r2SCAN+rVV10 predicts that C5H10ClN3 [P212121] has a nearest-neighbour bond length d(H–N) of 1.04 Å, a nearest-neighbour bond length d(C–H) of 1.08 Å, a nearest-neighbour bond length d(C–N) of 1.33 Å, a shortest N–N bond length of 1.35 Å and a nearest-neighbour bond length d(H–Cl) of 2.07 Å.
r2SCAN+rVV10 predicts that NaUBr6 [C2/c] has an energy above hull (E_hull) of 0.0 meV atom⁻¹, an atomisation energy per atom of 3.53 eV per atom, a ρ of 4.56 g cm⁻³ and a formation enthalpy with spin-orbit coupling of -1.544 eV per atom.
r2SCAN+U gives Fr5Ce2F12 [C2/m] a volume of 22.9 Å^3/atom.
r2SCAN predicts that Ca2Rh2InSn3 [Cm] has a Bader partial charge averaged over Ca sites of 1.38 e, a Bader partial charge averaged over Rh sites of -1.20 e, a Bader partial charge averaged over In sites of 0.00 e and a Bader partial charge averaged over Sn sites of -0.12 e.